HSEsol run on YHSe2, V(Se)⁰ center (4-fold site) in a sheet, 32-atom cell finished: ionization energy = 4.78 eV
LDA run on Ta3TeI7 in P63mc, sheet, 2 layers (remark: doubtful) finished: ionization energy = 5.40 eV